Computed values

compound	symmetry	functional	refractive index in the long-wavelength limit	ε∞	real part of the complex refractive index at 589 nm	static electronic birefringence	birefringence at a wavelength of 589 nm	Abbe number (νd)
Cl8 Rb2 V3	C2/m	r2SCAN+U+rVV10 shifted to the HSE06 gap	1.69	2.87	1.72	0.012	0.015	43
alpha-NaNH2	Fddd	r2SCAN shifted to the HSE06 gap	1.53	2.34	1.56	0.067	0.100	21